DFT results

* In$_2$GaP$_2$As in P3m1, #156: PET-OMat-S (machine-learned potential) ΔE$_f$ -0.2 eV per atom
* W3Pt in P2/m: revPBE (remark: doubtful: it includes the strain energy of another functional's geometry) ΔE$_f$ 0.1 eV per atom